Simulation summary

The reaction ZnEt2 → ZnEt* + Et* (dissociative adsorption) on Ru(0001) with an ordered (2×2) adlayer of hcp-site O at θ = 1/4 (1.01 nm² supercell) was studied in r2SCAN+rVV10 (remark: not checked against measurements), where its reaction energy from separated reactants to product equals -2.12 eV and its reaction energy relative to the separated reactants, product at the best site found equals -2.19 eV.